With r²SCAN ΔSCF on r²SCAN+rVV10 geometries, we obtain for a surface Co atom (bonded to 9 Co, and to W of the adsorbate; 0.2 Å below the adsorbate-free surface's top heavy atom) beside intact adsorbed WF6 on uncovered (0001) face of cobalt (surface concentration Γ = 1.19 nm⁻²) (remark: its lab check passed, but had no case like this; partly dissociated, with a bond stretched by over 18%; its calibration, in a metal, may not carry over; about the mean of a spin-split line) a core-level Co 2p3/2 binding energy (from the Fermi level, calibrated to one measured line) of 778.47 eV.